Simulation summary

1. a-In-Zn-O (cation ratio In:Zn = 5:1), In atom (bonded to 5 O; 3.97 Å from the defect) at an O vacancy (charge +2; the missing O was bonded to 4 In; nearest metals In at 2.3 Å, In at 2.7 Å, In at 2.7 Å, In at 2.9 Å and In at 3.5 Å): DFT-r2SCAN (remark: such values missed their lab check, which had only other elements; a learned potential made the glass; includes a lasting rearrangement of the glass) quadrupole coupling C_Q of ¹¹⁵In -147 MHz, field-gradient asymmetry η 0.60
2. gaseous TaF5(CO), name: carbonylpentafluorotantalum: binary-encounter-Bethe (BEB) theory on G0W0 levels//ωB97X-D3(BJ) (remark: not checked against measurements) electron-impact ionization rate coefficient (Maxwellian electrons, kT = 2 eV) 2.6e-17 m³/s, electron-impact ionization rate coefficient (Maxwellian electrons, kT = 3 eV) 4.9e-16 m³/s, electron-impact ionization rate coefficient (Maxwellian electrons, kT = 5 eV) 6e-15 m³/s, electron-impact ionization rate coefficient (Maxwellian electrons, kT = 10 eV) 5e-14 m³/s
3. MoS2 (2H polytype, P63/mmc) containing 3.7×10²⁰ Sb atoms per cm³ on 1% of its S lattice sites, bulk layered material, ordered neutral dopants, lattice constants fixed at pristine r2SCAN+rVV10 values, SOC neglected: r2SCAN on r2SCAN+rVV10 geometries (remark: not checked against measurements) Fermi level below the valence band edge (undoped host with as many holes in rigid bands) 0.241 eV, density of states at the Fermi level (undoped host with as many holes in rigid bands) 2.3e+21 per eV per cm³
4. 4H-CSi, vanadium substitutional on silicon, 4H polytype, charge -1, spin 1, on the quasi-cubic site of Si, about C3v symmetry, nucleus: C with 3 Si at 1.84 to 1.85 Å and 1 V at 2.03 Å, 2.03 Å from the atom with the most spin, mean of 3 alike: r2SCAN on HSE06 geometries net spin on the atom (in its Voronoi cell) 0.002 electrons
5. wurtzite AlN with Ca on 8.33% of the cation sites and Sn on 8.33% of the cation sites, stress-free, one quasi-random Al40Ca4Sn4N48 cell, lowest unconstrained path found for polarization reversal in 48 formula units: r2SCAN+rVV10 (remark: not checked against measurements) switching barrier 77.9 meV per formula unit
6. *CH3CH2CH2CH3 → *CH3CH2CH2CH2 + *H on the Al/Ru-terminated RuAl(110) facet: r2SCAN+rVV10//rev-vdW-DF2 (remark: the same calculation in rev-vdW-DF2 missed its lab check; the slab's lower magnetic state isn't used) activation barrier from the adsorbed reactant 0.62 eV, energy of the transition state relative to the gas-phase reactant -0.12 eV
7. C substituting for O, with extra H, close to the interface of amorphous Al2O3 with bixbyite-type In2O3(001), 6.2 Å inside the bixbyite In2O3 layer, measured from interface 1: DFT-HSE06 (remark: one site in one model; this method missed its lab check) isotropic C-13 hyperfine coupling of the atom with the most spin (charge state +4) 83.6 MHz
8. wurtzite GaN in P63mc, Fe on Ga's site next to interstitial Be, charge +1, Cs symmetry: HSE06 at r2SCAN's lattice mean distance from Be to 2 N neighbours (for the defect's Be) 1.648 Å